First-principles data

Crystal  Symmetry  System  Functional  Remark  Result
Al2O3 film on the As-terminated GaAs(001) substrate  -  As atom (bonded to 2 Ga at 2.43 to 2.48 Å and 1 Al at 2.65 Å; 0.0 Å from the defect's centre; 0.5 Å into the GaAs from the interface) at an As dangling bond (backed by two Ga) (charge -1; 0.5 Å into the GaAs from the interface) in a stack  r2SCAN ΔSCF on HSE06 geometries  atoms' shifts narrowly missed their lab check; one small model of the interface  As 3d core-level shift relative to the same atom in the defect-free structure -1.20 eV
wurtzite gallium nitride  P6_3mc, No. 186  As(N)–Zn(Ga) complex, charge -1, atom: As with 3 Ga at 2.24 to 2.25 Å and 1 Zn at 2.26 Å, part of the defect  r2SCAN ΔSCF  such values missed their lab check  As 3d core-level shift with respect to As_Ga in the +2 charge state -5.83 eV; initial-state contribution to the As 3d core-level shift relative to substitutional As on the Ga site in charge state +2 -5.90 eV; core-hole screening contribution to the As 3d binding-energy shift with respect to substitutional As_Ga with charge +2 0.07 eV
rutile germanium dioxide  -  Al(Ge)–As(Ge) complex, charge 0, atom: As with 6 O at 1.80 to 1.87 Å, part of the defect  r2SCAN ΔSCF  such values missed their lab check  As 3d core-level shift with respect to As_Ge in the +1 charge state -0.42 eV; initial-state contribution to the As 3d core-level shift relative to substitutional As on the Ge site in charge state +1 -0.44 eV; core-hole screening contribution to the As 3d binding-energy shift with respect to substitutional As_Ge with charge +1 0.02 eV
zinc-blende gallium arsenide  F-43m, No. 216  Mg(Ga)–O(As) complex, charge -2, atom: As with 3 Ga at 2.42 to 2.44 Å and 1 Mg at 2.69 Å, 2.7 Å from the defect  r2SCAN ΔSCF  such values missed their lab check; one k-point can split like atoms by about 0.3 eV  As 3d core-electron binding energy shift (ΔCEBE) relative to the pristine lattice -0.88 eV; initial-state contribution to the As 3d core-level shift relative to the perfect crystal -0.91 eV; final-state contribution to the As 3d core-level shift relative to the perfect crystal 0.03 eV
Al2O3/In0.5Ga0.5As(110) stack  -  As atom (bonded to 1 Si at 2.42 Å, 1 Ga at 2.49 Å and 1 In at 2.67 Å; bonded to the added Si; 0.6 Å into the In0.5Ga0.5As from the interface) at a Ga dangling bond (backed by three As) with Si in place of the Ga (charge +1; spin moment 1 μB; 1.0 Å into the In0.5Ga0.5As from the interface) in a stack  r2SCAN ΔSCF on HSE06 geometries  atoms' shifts narrowly missed their lab check; one small model of the interface; the alloy is an ordered stand-in; the mean of any spin-split line  As 3d core-level shift relative to the mean binding energy inside defect-free In0.5Ga0.5As 0.35 eV
zinc-blende aluminum arsenide  F-43m, No. 216  Si(Al)–H(i) complex, charge 0, atom: As with 1 Si at 2.39 Å and 3 Al at 2.47 Å, 2.4 Å from the defect  PBEsol ΔSCF on r2SCAN geometries  such values missed their lab check; one k-point can split like atoms by about 0.3 eV  As 3d core-electron binding energy shift (ΔCEBE) relative to the pristine lattice 0.21 eV
CuAu-I ordered InGaAs2  P-4m2, No. 115  Be(Ga)–V(As) complex, In and Ga in alternate (001) planes (the real alloy is mostly random), charge +2, atom: As with 1 Be at 2.21 Å, 1 Ga at 2.48 Å and 2 In at 2.62 Å, 2.2 Å from the defect  r2SCAN ΔSCF  such values missed their lab check; one k-point can split like atoms by about 0.3 eV  As 3d core-electron binding energy shift (ΔCEBE) relative to the pristine lattice 0.20 eV; initial-state contribution to the As 3d core-level shift relative to the perfect crystal 0.11 eV; final-state contribution to the As 3d core-level shift relative to the perfect crystal 0.09 eV
4H-SiC  P63mc  As on Si's site next to C on Si's site, 4H polytype, charge +1, on the Si site with 4 C at 1.88 to 1.89 Å, atom: As with 4 C at 1.92 to 1.98 Å, part of the defect  PBEsol ΔSCF on r2SCAN geometries  such values missed their lab check  As 3d core-level shift with respect to As_Si in the +1 charge state -0.03 eV
HfO2 film on the In-terminated InAs(001) substrate  -  As atom (bonded to 1 Si at 2.42 Å and 3 In at 2.67 to 2.74 Å; bonded to the added Si; 1.9 Å into the InAs from the interface) at an In dangling bond (backed by two As and one O) with Si in place of the In (charge +1; spin moment 1 μB; 0.1 Å into the InAs from the interface) in a stack  PBEsol ΔSCF on HSE06 geometries  atoms' shifts narrowly missed their lab check; one small model of the interface; the mean of any spin-split line  As 3d core-level shift relative to the mean binding energy inside defect-free InAs 0.29 eV